{"compound": "conversion of [SnF₄(OH)₂]²⁻ and HF to [SnF₅(OH)]²⁻ and H₂O in the aqueous phase", "method": "ωB97M-V/SMD//B3LYP-D4 with 12 explicit outer waters plus a DLPNO-CCSD(T) correction found without them", "remark": "not checked against measurements, and ωB97M-V/SMD's mean absolute error on binding constants is 1.8 log units", "logarithmic equilibrium constant log K at 25 °C": 5.2}
{"compound": "reaction Rh(MeCp)(chd)(g) + 24 HCOOH(g) → Rh(s) + 36 CO(g) + 39/2 H2(g) + 12 H2O(g)", "system": "chd: 1,3-cyclohexadiene", "method": "RPBE//rev-vdW-DF2", "remark": "this method missed its lab check, putting depositions too far uphill", "ΔE_el for the reaction [eV]": 32.01, "reaction free energy at 200 °C with each gas at 1 bar [eV]": -2.85, "reaction free energy at 300 °C with each gas at 1 bar [eV]": -8.87, "reaction free energy at 400 °C with each gas at 1 bar [eV]": -14.90}
{"compound": "neutral Mo atom interacting with a neutral Os atom in vacuum", "system": "lowest electronic state found, relative to the separate atoms", "method": "scalar-relativistic r2SCAN", "remark": "not checked against measurements; lacks spin-orbit coupling, which matters here", "interatomic potential at 1.1 Å [eV]": 134.9, "interatomic potential at 1.2 Å [eV]": 80.05, "interatomic potential at 1.3 Å [eV]": 45.99, "interatomic potential at 1.4 Å [eV]": 25.08, "interatomic potential at 1.5 Å [eV]": 12.41, "interatomic potential at 1.6 Å [eV]": 4.891}
{"compound": "SiF₂ on the bare NiAl(110) surface", "system": "coverage 1.08 per nm², intact", "method": "r2SCAN+rVV10", "shortest adsorbate–surface Si–Ni distance [Å]": 2.24, "largest Si-F bond length change upon adsorption [Å]": 0.003}
{"compound": "formation of CH₄* and Al* from Al(CH₃)* and H* on Co(0001)", "method": "harmonic transition-state theory on r2SCAN+rVV10//rev-vdW-DF2", "remark": "the same calculation in rev-vdW-DF2 missed its lab check on barriers", "base-10 logarithm of the per-site forward rate constant in s⁻¹ at 200 °C and unit coverages": -10.8, "base-10 logarithm of the per-site forward rate constant in s⁻¹ at 300 °C and unit coverages": -6.7, "base-10 logarithm of the per-site forward rate constant in s⁻¹ at 400 °C and unit coverages": -3.9, "log10 of the backward rate constant in site⁻¹ s⁻¹ at 300 °C and unit coverages": 1.7}
{"compound": "gaseous Hf(SiMe3)Cl3⁻", "system": "doublet, anion of: trichloro(trimethylsilyl)hafnium", "method": "ωB97X-D3(BJ)", "Hirshfeld atomic charge of Hf [e]": 0.32, "Hirshfeld charge on the trimethylsilyl ligand [e]": -0.38, "min. signed Hirshfeld charge on one Cl atom [e]": -0.34, "Hirshfeld charge of the most positive chlorine atom [e]": -0.30, "integrated spin density on the Hf atom (Hirshfeld partitioning)": 0.79, "Hirshfeld spin population on the trimethylsilyl ligand": 0.10}
{"compound": "diamond (carbon)", "system": "divacancy (V(C)–V(C)), charge +1, spin 1/2, about Cs symmetry, nucleus: C with 3 C at 1.49 to 1.51 Å, 3.1 Å from the atom with the most spin", "method": "r2SCAN on HSE06 geometries", "remark": "may be spin-contaminated; in a test radical the isotropic part was over 25% off the all-electron value", "A_iso(¹³C) [MHz]": -111, "dipolar ¹³C hyperfine coupling constant T (A∥ = a_iso + 2T) [MHz]": -32.8}
{"compound": "tetragonal (P42/nmc) Hf0.5Zr0.5O2 with Ge on 6.25% of the cation sites", "system": "clamped to the polar phase's (001) plane at -1% biaxial strain, in its own lowest orientation, one quasi-random Hf15Zr15Ge2O64 cell", "method": "r2SCAN", "remark": "not checked against measurements; the tetragonal cell is distorted, and is tetragonal only on average", "average high-frequency dielectric constant ε_∞": 4.81}
{"compound": "Hf(OEt)4 adsorbed on β-Si3N4(0001) with 6.0 NH2 and 6.0 NH per nm²", "system": "coverage 0.67 per nm², intact", "method": "HSE06-D3//r2SCAN+rVV10", "remark": "not checked against measurements; counts from the monomer, though the vapour can be largely dimers", "adsorption energy, negative when adsorption is favourable [eV]": -1.44}
{"compound": "gas-phase protolysis Ir(MeCp)(cod) + HCl → Ir(cod)Cl + MeCpH", "system": "MeCpH: 1-methylcyclopentadiene, cod: 1,5-cyclooctadiene", "method": "PW6B95-D3(BJ)//ωB97X-D3(BJ)", "remark": "the same calculation in ωB97M-V missed its lab check on activation energies; the saddle lies below the separated products", "activation enthalpy ΔH‡ at 298 K for the singlet pathway from isolated reactants [kJ/mol]": 89.7}
{"compound": "cubic ruthenium monoaluminide (RuAl)", "space_group": "No. 221", "system": "Cu_Al at the unstable stacking fault (USF) of the [001](110) slip system", "method": "RPBE on r2SCAN geometries", "remark": "not checked against measurements; the straight path's top, though a path that relaxes sideways is lower", "E_seg at the site nearest the fault plane, negative for binding [eV]": 0.254, "minimum segregation energy among sites near the fault, negative if attractive [eV]": -0.053}
{"compound": "amorphous In-Ga-Zn oxide (In:Ga:Zn = 2:2:1)", "system": "Ga atom (bonded to 5 O at 1.85 to 2.22 Å), defect-free, quenched sample 5", "method": "LAK on r2SCAN geometries", "remark": "such values missed their lab check; a learned potential made the glass", "⁷¹Ga C_Q [MHz]": -12.0}